DFT results

## AlTiN2 (Pmma, #51)
RPA@r2SCAN results
energy relative to the P3m1 order: -55.30 meV/atom

## PtVTe4 (P2/m, #10)
r2SCAN+D3(BJ) results
density of states within about 0.2 eV of the Fermi level: 0.442 states/eV per atom
spin polarisation near the Fermi level: 22.17 %
largest spin moment on one atom: 1.900 μB

## RbScTe2 (R-3m)
PET-OMat-S (machine-learned potential) results
energy of formation: -1.2 eV per atom

## Ni2AuAgIn4 (P2/m)
r²SCAN results
volume: 20 Å³ per atom

## Mo4TaZr (Cmmm, #65)
rMS-RPBEl results
density of states within about 0.2 eV of the Fermi level: 0.529 states/eV per atom

## Zn7STe6 (R-3m)
PET-OMAD-S (machine-learned potential) results
volume: 22 Å³ per atom

## PdPtIr2 (P4/mmm, #123)
GGA-PBEsol results
remark: without LO-TO splitting
top optical phonon: 208 cm⁻¹

## ZnFe2Mn (P4/mmm, #123)
optB86b-vdW results
density of states within about 0.4 eV of the Fermi level: 1.392 states/eV per atom
spin polarisation near the Fermi level: -16.67 %
largest spin moment on one atom: 2.218 μB

## hawleyite (cadmium sulfide), +3% uniaxial strain along [110], other dimensions held
LDA results
hole mass (harmonic mean over directions): 0.258 m_e
energy relative to the unstrained cell: 6.401 meV/atom
uniaxial stress, positive in tension: 2.858 GPa
lab value: unstrained CdS (phase not stated): hole mass = 0.8 m_e (weighted average)

## AmCl2 (P21/c)
HISS results
calculated band gap: 3.1 eV

## Al2In3P3As2 (R3m, #160), -2.4% biaxial strain in the (0001) plane
GGA-PBEsol results
volume: 24 Å³ per atom

## Al2Pd2AgNi (P3m1, #156)
HSE results
calculated band gap: 0.0 eV

## AlNaTe2 (I-42d, #122)
HSE results
mean electron mass: 0.22 electron masses

## HgCaPH (R-3m, #166)
AM05 results
mean electron mass: 0.54 electron masses

## Mg8SSe7 (P3m1, #156), -4.5% biaxial strain in the (0001) plane, other dimensions held
vdW-DF-C09 results
hole mass (harmonic mean over directions): 0.719 m_e

## Ir5Nb2Ta2 (Immm, #71)
r²SCAN results
lattice constant a: 3.923 Å
lattice constant b: 8.359 Å
lattice constant c: 8.688 Å
density: 17.59 g/cm³
mean distance to the nearest neighbour: 2.690 Å